tetragonal GaCu2BSe4 [#82] by r²SCAN+rVV10 → shear modulus 40 GPa, Young's modulus 104 GPa
trigonal InRh3Mg2 [#164] by r²SCAN → shear modulus 75 GPa, Young's modulus 191 GPa
Cr3Ni12Zn [P4/mmm] by PBEsol → shear modulus 109 GPa, Young's modulus 280 GPa
FeLuO3 orthoferrite by r²SCAN → shear modulus 89 GPa, Young's modulus 232 GPa
monoclinic BiY6Se3 [#11] by r²SCAN → shear modulus 33 GPa, Young's modulus 84 GPa
hexagonal Mg3Ca4H14 [#189] by r²SCAN → shear modulus 35 GPa, Young's modulus 85 GPa
SrAg4Ga8 [I4/mmm] by r²SCAN → shear modulus 23 GPa, Young's modulus 61 GPa
monoclinic K2BF6 [#8] by r²SCAN+rVV10 → shear modulus 11 GPa, Young's modulus 29 GPa